First-principles data

Task: estimate the GLLB-SC result for CdZn2Te3 (No. 20) ((100)-plane biaxial strain: +0.75%).
Answer: average electron effective mass 0.09 m0

Task: estimate the r²SCAN result for InGa2N3 (No. 186) (+3% [11-20] uniaxial strain, lateral dimensions fixed).
Answer: average distance from each atom to its closest neighbor 1.986 Å, distance from gallium to the closest atom in its first coordination shell 1.939 Å and maximum distance from Ga to its first-shell neighbors 2.035 Å

Q: What does revPBE give for SrInGe (No. 62) (+2% strain applied along the [100] axis)?
A: The DOS near EF (about ±0.4 eV) is 0.346 states/eV per atom.

Task: estimate the GFN1-xTB (tight binding) result for ordered Ga0.5Al0.5P0.75As0.25 (No. 8) (+0.5% strain applied along the [001] axis).
Answer: volume per atom 22 Å3/atom

Q: What does PBEsol give for ZrPb (Pnma)?
A: The mass density is 10.45 g/cc, the average distance from each atom to its closest neighbor is 2.928 Å, the a is 7.485 Å, the lattice constant b is 4.447 Å, the c-axis length is 5.698 Å and the mean distance between the lead site and the 9 closest atoms is 3.067 Å.

Q: What does PBE+D3(BJ) give for B3AlN3As (No. 156)?
A: The DOS near EF (about ±0.4 eV) is 0.099 states/eV per atom.

Q: What does PBEsol give for wurtzite AlSb (P63mc)?
A: The softest optical mode frequency at q = 0 (negative if unstable) is 43.69 cm-1.

Q: What does PBE+D3(BJ) give for In5Sb4Bi (No. 160) (under biaxial strain of +2.4% in the (0001) plane, other dimensions fixed) (remark: doubtful: the gap is so narrow that the bands may be crossed or inverted)?
A: The calculated direct band gap is 0.046 eV.